Within PBEsol, AgGaS3Zn (Cm, monoclinic) is found to have an elastic Debye temperature of 292.3 K. AgAlSTe (I2_12_12_1, orthorhombic) was studied in PET-OMat-S (machine-learned potential), where its elastic Debye temperature equals 204.9 K. Ni5Pd3 (Cmmm, orthorhombic) was studied in EAM (force field), where its elastic Debye temperature equals 320.6 K. Within PBEsol, Cd4AlGa3As4S4 (R3m) is found to have an elastic Debye temperature of 282.9 K.